BiSb5S9, sheet
functional: PBE
theoretical bandgap: 0.7 eV

HfTaNbC3 (space group P3m1)
functional: MACE-MPA-0 (machine-learned potential)
Voigt–Reuss–Hill shear modulus: 208.6 GPa
modulus of elasticity (Hill average): 517.2 GPa
C11: 593.5 GPa
C12: 181.8 GPa
C13: 209.6 GPa
C33: 590.9 GPa

ordered Hf1.5Zr1.5N2 (space group Cm), +2% strain applied along the [001] axis
functional: PBEsol
longest Zr–X distance (X = first-shell neighbor): 2.318 Å
avg. transverse strain εT: -0.487 %

Mg6CrNi3O12 (space group R32)
functional: PBE+U
magnetic moment per atom: 0.1 μ_B/atom

Ti2NbMoSi8 (space group Pmm2)
functional: PBE
E_f: -0.4 eV/atom

RuNi2 (space group Fm-3m)
functional: PBE
density: 8.145 g cm⁻³
⟨dNN⟩: 2.436 Å
length of lattice vector a: 5.627 Å
⟨dNN⟩ (Ni site, 4-fold coordination): 2.436 Å

ordered CdTe0.25S0.75 (space group P-43m), +0.8% strain applied along the [111] axis
functional: HSE06
theoretical Eg (direct): 1.418 eV

KSr2AsBr2 (space group P-6m2)
functional: PBEsol
C13: 11.16 GPa
C33: 50.96 GPa
C44: 12.05 GPa
Poisson's ratio (Hill): 0.272
isotropic aggregate VP: 3.419 km/s
polycrystalline transverse sound velocity: 1.914 km/s